[MACE-MPA-0 (machine-learned potential)] La2Co2PbSi [#99]: elastic constant C44 = 23.45 GPa, Poisson's ratio (Hill average) = 0.276, longitudinal speed of sound in a polycrystal = 3.603 km/s, transverse speed of sound in a polycrystal = 2.005 km/s, elastic Debye temperature = 235.2 K